According to r²SCAN-D4//ωB97X-D3(BJ), the gas-phase dissociative electron attachment e⁻ + RuO2I → RuOI⁻ + O (remark: not checked against measurements) has a 0 K thermochemical threshold energy of 2.94 eV.